heavily fluorine-doped β-Ga2O3 (C2/m) with dopants occupying 2.78% of the oxygen sites (1.6×10²¹ atoms/cm³), ordered array of neutral impurities, 3 nearest-neighbor Ga of which 1 tetrahedral, pure host's r2SCAN lattice, local symmetry Cs, spin-orbit coupling neglected | TASK on r²SCAN geometries (remark: the same calculation in HSE06 missed its lab check; another form is close in energy, and other methods may prefer it) | EF relative to the VB edge: 5.210 eV | increase in the optical absorption threshold energy: 1.167 eV | m*e,opt: 0.494 m0 | bare plasma energy: 2.10 eV
single Al atom on freestanding 1T-PtS2 monolayer with two S vacancies at nearest sites on opposite faces, relaxed adsorption geometry | r²SCAN+rVV10 (remark: this method missed its lab check) | out-of-plane distance from the center plane of the sheet: 0.97 angstrom